Simulation summary

When SiCl(CH₃)₂* dissociation to Si(CH₃)₂* + Cl* at the (111) surface of nickel is calculated with r²SCAN+rVV10//rev-vdW-DF2 (remark: not checked against measurements), the ΔEr (each adsorbed species calculated separately) is -0.52 eV.

When the reaction Ru(CH2CHCHCH2)(PhEt)* → Ru(cyclo[C(CH2CH2)CHCHCHCHCH])(CH2CHCHCH2)* + H* on Ru(10-15) (PhEt: ethylbenzene) is calculated with rev-vdW-DF2 (remark: this method missed its lab check; DFT didn't follow the whole path; further bonds break past the saddle), the forward barrier Ea,fwd, referenced to the adsorbed reactant is 0.72 eV and the Ea,app (from the gas-phase reactant) is -3.79 eV.

We ran r²SCAN-D4/SMD//B3LYP-D4 on the aqueous cleavage of the Si-Si bond of SiH3-SiH3 (a cluster model of silicon) by water (helped by NH3) (microsolvated by 3 extra waters, 1 mol/L etchant, associative route) (remark: this method missed its lab check) and found that its relative free energy of the product complex (PC) at 25 °C, with the sum of the isolated reactants set to zero is -52.3 kJ mol⁻¹.

When the reaction MeSH → SMe* + H* (by S-H scission; MeSH = methanethiol) on clean Mo(110) (at a gas pressure of 10 Pa, in a 1.12 nm² simulation cell) is calculated with transition-state theory on r²SCAN+rVV10 (remark: this method missed its lab check on sticking probabilities; with estimated vibrations), the log10 of the net rate per site in s⁻¹ at 150 °C, for this reaction in the absence of competing ones is 4.6, the log10 of the net rate per site in s⁻¹ at 250 °C, for this reaction in the absence of competing ones is 4.5, the log10 of the net rate per site in s⁻¹ at 350 °C, for this reaction in the absence of competing ones is 4.5 and the log10 of the net rate per site in s⁻¹ at 450 °C, for this reaction in the absence of competing ones is 4.5.

When dissociative electron ionisation of an isolated SbI molecule (products: Sb, I⁺, 2 e⁻) is calculated with B2GP-PLYP-D3(BJ)//ωB97X-D3(BJ) (remark: not checked against measurements), the 0 K thermochemical limit for the reaction is 12.36 eV.

When a w-Al₀.₆₇Sc₀.₃₃N(0001) capacitor (Al(111) electrodes, shorted, V = 0) (8 cation planes thick, ordered alloy with zigzag chains of the rarer cation, fcc Al strained to fit the film, abrupt single-domain model, with 1/3 H added for each outermost cation at its top interface, polarized away from the top interface) is calculated with RPBE on r²SCAN+rVV10 geometries (remark: not checked against measurements; an electrode reconstructed; an electrode reconstructed in the reference capacitor), the n-type Schottky barrier shift at the top interface with respect to the stoichiometric case is 0.04 eV.

We ran HSE06 on r²SCAN geometries on an O atom (bonded to 2 In, 1 Ga and 1 Zn; 2.45 Å from the defect) at an O vacancy holding one H (charge -1; as H on metal; the missing O was bonded to 2 In, 1 Ga and 1 Zn; nearest metals In at 2.1 Å, Ga at 2.1 Å, Zn at 2.2 Å, In at 2.3 Å and Zn at 3.3 Å) in InGaZnO₄ in the amorphous phase (remark: such values missed their lab check; a learned potential made the glass; it may ionize in a larger cell; metals trap two of the electrons, and in HSE06 such forms are almost never as stable as charge +1) and found that its electric quadrupole coupling constant C_Q of the O-17 nucleus is 2.43 MHz.

We ran DFT (PBEsol) on orthorhombic CaPdAl (space group Pbcm) (relaxed using the r2SCAN functional, c the shortest axis and b the longest) and found that its ρ₀λ product along a (constant mean free path approximation) is 37.5 ×10⁻¹⁶ Ω m², its ρλ along the b axis at constant λ is 12.7 ×10⁻¹⁶ Ω m², its resistivity–mean free path product for transport along c, constant-λ approximation is 20.3 ×10⁻¹⁶ Ω m² and its ρ×λ figure of merit (constant mean free path, from the isotropic average of the conductivity tensor) is 19.4 ×10⁻¹⁶ Ω m².